Calculated properties

compound & symmetry & system & functional & remark & result \\
\hline
tetragonal Ag2CuSnSe4 & I-42m, No. 121 & neutral Cu-on-Ag antisite defect (Cu_Ag), 32-atom cell & mBEEF & - & DOS near E_F (about ±0.4 eV) 0.517 states/eV per atom \\
orthorhombic NiP2 & Pnnm, No. 58 & - & DFT-r2SCAN & - & DOS near E_F (about ±0.4 eV) 0.209 states/eV per atom \\
rhombohedral Ta4GeS7 & R3m, No. 160 & middle pair & DFT-HSE06 & - & DOS near E_F (about ±0.4 eV) 0.419 states/eV per atom \\
B2 PdAl & Pm-3m, No. 221 & Pt substitutional on Al (Pt_Al), 6.25% Pt & DFT-PBEsol & - & DOS near E_F (about ±0.4 eV) 0.298 states/eV per atom \\
Be17Zr2 & R-3m & neutral Be vacancy (12-fold site), 38-atom cell & HSEsol+SOC & - & DOS near E_F (about ±0.4 eV) 0.157 states/eV per atom \\
TaCo4Cu & F-43m & neutral Co vacancy, 24-atom cell & HISS & doubtful: the run may have ended in a false, metastable or unconverged electronic or spin state & DOS near E_F (about ±0.4 eV) 0.350 states/eV per atom; spin polarization near E_F -9.11 %; total spin magnetic moment of the cell 25 μ_B; largest atomic spin magnetic moment 2.021 μ_B \\
rhombohedral Pd3Bi3Sb & R-3, No. 148 & As substitutional on Bi (As_Bi), 1 in 12 & DFT-HSE06 & - & DOS near E_F (about ±0.4 eV) 0.393 states/eV per atom \\
rhombohedral WCo4NiSi9 & R3m, No. 160 & neutral interstitial Ni (Ni_i), 45-atom cell & DFT-r2SCAN & - & DOS near E_F (about ±0.4 eV) 0.304 states/eV per atom \\
CuCd6InO8 & P-42m & neutral Cd vacancy (site 3 of 3), 32-atom cell & DFT-PBEsol & doubtful: it relaxed to a cell whose proportions differ from the given one's by over 8% & DOS near E_F (about ±0.4 eV) 0.262 states/eV per atom; spin polarization near E_F -45.53 %; total spin magnetic moment of the cell 2.186 μ_B; largest atomic spin magnetic moment 0.562 μ_B \\
trigonal HgSbP & P3m1, No. 156 & Ge substitutional on Sb (Ge_Sb), 1 in 9 & DFT-r2SCAN & doubtful: it relaxed to a cell whose proportions differ from the given one's by over 8% & DOS near E_F (about ±0.4 eV) 0.268 states/eV per atom \\
hexagonal Ru7Rh2Pt & P-6m2, No. 187 & - & MGGAC & - & DOS near E_F (about ±0.4 eV) 0.995 states/eV per atom \\
cubic MgRhSb & F-43m, No. 216 & - & DFT-HSE06 & - & DOS near E_F (about ±0.4 eV) 0.482 states/eV per atom \\
trigonal Sc2C & P-3m1, No. 164 & Si substitutional on C (Si_C), 1 in 9 & TM & - & DOS near E_F (about ±0.4 eV) 0.827 states/eV per atom \\
tetragonal Ti2InGa & P4/mmm, No. 123 & W substitutional on Ti (W_Ti), 1 in 16 & optB88-vdW & - & DOS near E_F (about ±0.4 eV) 0.696 states/eV per atom \\
rhombohedral SrCa2Mg9 & R-3m, No. 166 & neutral Sr-on-Mg antisite defect (Sr_Mg) (site 2 of 3), 48-atom cell & DFT-r2SCAN & - & DOS near E_F (about ±0.4 eV) 0.575 states/eV per atom \\
orthorhombic K2Ni4TeSe3 & Amm2, No. 38 & - & DFT-r2SCAN & - & DOS near E_F (about ±0.4 eV) 0.832 states/eV per atom; enthalpy of mixing ΔH_mix from the I4/mmm end members KNi2Te2 and KNi2Se2 1.139 meV per atom \\
tetragonal MgTi4O8 & I-4m2, No. 119 & - & DFT-PBEsol & doubtful: the average over energy may be far from the value at the Fermi level itself, and can even change the other way & DOS near E_F (about ±0.4 eV) 0.358 states/eV per atom \\
CaPd2O4 & I41/a & neutral Ca-on-Pd antisite, 28-atom cell & AM05 & - & DOS near E_F (about ±0.4 eV) 0.830 states/eV per atom \\
tetragonal La2Pt4GeSi3 & P-4m2, No. 115 & - & BEEF-vdW & - & DOS near E_F (about ±0.4 eV) 0.521 states/eV per atom \\
NbTi3O8 & Cm & - & r2SCAN+D3(BJ)-ATM & - & DOS near E_F (about ±0.4 eV) 0.516 states/eV per atom \\
tetragonal CaMn4Al8 & I4/mmm, No. 139 & - & DFT-HSE06 & not the ground state; doubtful & DOS near E_F (about ±0.4 eV) 0.369 states/eV per atom \\
monoclinic La3Ir7Pd2 & C2/m, No. 12 & Ag substitutional on Ir (Ag_Ir) (6-fold site), 1 in 21 & DFT-HSE06 & - & DOS near E_F (about ±0.4 eV) 0.509 states/eV per atom \\
NbRh3In2 & P4/mmm & - & WC & - & DOS near E_F (about ±0.4 eV) 0.563 states/eV per atom \\
hexagonal WB4 & P63/mmc, No. 194 & neutral interstitial B (B_i), 40-atom cell & DFT-PBEsol & - & DOS near E_F (about ±0.4 eV) 0.142 states/eV per atom \\